formula  space group  functional  compression modulus [GPa]
SnSe2  R-3m  DFT-LDA  33
MgZrS2  P63/mmc  GGA-PBEsol  109